* HfCo4Ge6 (space group I-42m): r2SCAN meta-GGA theoretical E_gap 0.00 eV
* Ni6BP2 (space group P-62m): r2SCAN meta-GGA unscreened free-electron (Drude) plasma energy 3.81 eV, unscreened plasma energy (minimum over polarisation directions) 3.14 eV, energy of the lowest-lying plasmon 22.53 eV, solar absorptivity of the opaque material 45 %, daylight transmission at 10 nm thickness 19 %, spectral width of the indefinite-permittivity range 0.00 eV
* C24H24FeN6O2Se2 (space group P-1): HSE06 hybrid DFT theoretical E_gap 2.36 eV
* Sr2NiH6 (space group Cmce): r2SCAN meta-GGA me* 0.51 m₀
* La3Ga5Al6 (space group Pmmn): r2SCAN meta-GGA shortest Ga–Al bond length 2.58 Å, shortest Al–Al distance 2.66 Å, shortest La–Ga bond length 3.20 Å
* RhPt2Cu (space group R-3m): r2SCAN meta-GGA D(EF) 1.09 per eV per atom
* La2Mg2In3 (space group Cmcm): r2SCAN meta-GGA plasma frequency 2.30 eV, √⟨v_F²⟩ 4.17 ×10⁵ m/s, ρ·λ 40.9 ×10⁻¹⁶ Ω m², lowest Drude plasma frequency 1.63 eV, largest intraband plasma frequency 3.15 eV, electrical resistivity times electron mean free path (ρ·λ) for transport along the best axis 21.9 ×10⁻¹⁶ Ω m²
* CoMnN2 (space group R3m): HSE06 hybrid DFT theoretical band gap in one spin channel 1.49 eV
* LiInO2 (space group I41/amd): r2SCAN meta-GGA principal EFG component Vzz at the Li site 0.181 ×10²¹ V/m², (Vxx − Vyy)/Vzz at the Li site 0.00, magnitude of CQ(Li) 0.175 MHz, highest nuclear quadrupole resonance frequency of lithium 0.088 MHz, principal EFG component Vzz at the In site -1.26 ×10²¹ V/m², (Vxx − Vyy)/Vzz at the In site 0.00
* C15H19CuN3O2 (space group P-1): r2SCAN+rVV10 mean Bader basin volume V_Bader of N 11.0 Å3, mean Bader basin volume V_Bader of H 6.5 Å3, mean Bader basin volume V_Bader of Cu 11.0 Å3, mean Bader basin volume V_Bader of C 9.3 Å3, mean Bader basin volume V_Bader of O 14.5 Å3
* KSr3BiO6 (space group R-3c): r2SCAN meta-GGA convex hull distance ΔE_hull 1 meV atom⁻¹, cohesive energy (E_coh) 4.60 eV atom⁻¹, mass density 5.72 g/cm3, ΔEf with SOC -2.232 eV atom⁻¹
* NbAgAu4 (space group P4/mmm): r2SCAN meta-GGA shortest Nb–Au bond length 2.87 Å, shortest Ag–Au bond length 2.90 Å
* Sr2Ag4SnBi3 (space group P-4m2): r2SCAN+rVV10 shortest Ag–Bi bond length 2.76 Å, shortest Ag–Sn bond length 2.90 Å, shortest Sr–Bi bond length 3.56 Å
* CrAl7 (space group Fm-3m): r2SCAN meta-GGA number of electrons in occupied 3d states per Cr atom 5.2, EF-referenced center of mass of the occupied Cr 3d partial DOS -2.10 eV, number of electrons in occupied 3p states per Al atom 2.1, EF-referenced center of mass of the occupied Al 3p partial DOS -4.37 eV
* CaCuO2 (space group P21/c): r2SCAN meta-GGA me* 3.10 m₀
* PbEu3I8 (space group P3m1): r2SCAN+rVV10 ab-plane effective electron mass 0.30 m₀
* Ba3GeS5 (space group I4/mcm): r2SCAN+rVV10 ratio of bulk to shear moduli (K/G) 1.68, compressional wave velocity 4.25 km s⁻¹, vt 2.45 km s⁻¹, average acoustic velocity 2.72 km s⁻¹, ΘD 270 K, κph,min 0.57 W m-1 K-1
* ScTiCuGa (space group F-43m): r2SCAN meta-GGA reflectance at a wavelength of 450 nm 43 %, reflectance at a wavelength of 550 nm 39 %, reflectance at a wavelength of 633 nm 45 %, reflectance at a wavelength of 650 nm 47 %
* ScNb2Ge2 (space group P4/mbm): r2SCAN meta-GGA average interband contribution to Im(ε) in the 800–2500 nm range 25
* LuNiSn (space group Pnma): r2SCAN meta-GGA D(EF) 0.45 per eV per atom
* Ag5Sc2F12 (space group C2/m): r2SCAN meta-GGA (remark: elastically unstable) single-crystal elastic constant C11 92.1 GPa, single-crystal elastic constant C12 49.7 GPa, single-crystal elastic constant C13 50.6 GPa, single-crystal elastic constant C22 88.9 GPa, single-crystal elastic constant C23 26.9 GPa, single-crystal elastic constant C33 101 GPa
* Na3NO4 (space group Pbca): r2SCAN shifted to the HSE06 gap long-wavelength index of refraction 1.53, high-frequency dielectric constant ε∞ 2.34, optical constant n at 589 nm 1.54, long-wavelength Δn 0.003, 589 nm birefringence 0.003, Abbe number Vd 63
* K2RhO3 (space group P63/mcm): r2SCAN meta-GGA spacing between the uppermost valence band and the next one of like spin 0.00 eV
* HfV2H4 (space group I41/a): r2SCAN meta-GGA Hf 5d partial density of states at the Fermi level per eV per Hf atom 0.57, V 3d partial density of states at the Fermi level per eV per V atom 1.13, H 1s partial density of states at the Fermi level per eV per H atom 0.010